First-principles data

PET-OMat-S (machine-learned potential) run on trigonal CuAuSb₂ (10-10) (space group P-3m1), 3.7 Å thick film finished: γ_surf = 0.28 J m-2